DFT results

## diamond-cubic germanium in Fd-3m, no. 227, Ti in an interstitial position (Ti_{i}), at the measured lattice, charge +1, spin 3/2, about Td symmetry, nucleus: Ge with 4 Ge at 2.43 to 2.52 Å and 1 Ti at 2.57 Å, 2.57 Å from the atom with the most spin, mean of 4 alike
HSE06 hybrid DFT results
remark: the isotropic part lacks core polarization
principal ⁷³Ge hyperfine value (smallest in size): 4.27 MHz
principal ⁷³Ge hyperfine value (middle in size): 5.04 MHz
principal ⁷³Ge hyperfine value (largest in size): 5.04 MHz